Q: What does r2SCAN meta-GGA give for ScFr3F6(111) surface (Fm-3m)?
A: The surface energy σ is 0.22 J m-2.

Q: What does r2SCAN+rVV10 give for VMnCs2Se4(001) surface (P4_222) (remark: may be polar)?
A: The surface energy σ is 0.63 J m-2.

Q: What does r2SCAN meta-GGA give for Mn3VTiZr(10-10) surface (P-3m1)?
A: The surface energy σ is 1.97 J m-2.

Task: estimate the r2SCAN meta-GGA result for the (10-10) surface of V12Cu3Ga4AlN4 (R3).
Answer: surface energy σ 2.56 J m-2

Task: estimate the DFT (PBEsol) result for the (10-11) surface of Ta3Fe3BiSb2 (P3m1) (no spin) (remark: may be polar).
Answer: surface energy σ 2.15 J m-2

Q: What does r2SCAN meta-GGA give for Fe2Th(11-20) surface (P6_3/mmc)?
A: The surface energy σ is 1.53 J m-2.

Q: What does r2SCAN meta-GGA give for the (10-11) surface of AlB2-type NbB2 (P6/mmm)?
A: The surface energy σ is 1.81 J m-2.

Q: What does r2SCAN meta-GGA give for LiBe4H27B6(001) surface (P-4)?
A: The surface energy σ is 0.10 J m-2.

Task: estimate the r2SCAN meta-GGA result for Re4MoWC4(20-25) surface (P-6m2).
Answer: surface energy σ 3.85 J m-2

Q: What does r2SCAN+rVV10 give for CsAsTe(100) surface (I-4)?
A: The surface energy σ is 0.13 J m-2.

Q: What does r2SCAN meta-GGA give for the (010) surface of K2Ba3Nb2Re2O13 (Cmcm)?
A: The surface energy σ is 0.45 J m-2.

Q: What does r2SCAN meta-GGA give for Th2COTe(001) surface (I-4m2) (alternative termination) (remark: may be polar)?
A: The surface energy σ is 1.47 J m-2.

Task: estimate the r2SCAN meta-GGA result for the (10-13) surface of Mn3Zn2Ga (P-3m1).
Answer: surface energy σ 1.43 J m-2

Q: What does r2SCAN meta-GGA give for CoFe2Mn2(11-26) surface (R-3m)?
A: The surface energy σ is 2.11 J m-2.

Q: What does r2SCAN+rVV10 give for the (010) surface of MgSb2S4 (Cmc21)?
A: The surface energy σ is 0.42 J m-2.

Q: What does r2SCAN meta-GGA give for VCu3O4(31-2) surface (C2/c)?
A: The surface energy σ is 0.47 J m-2.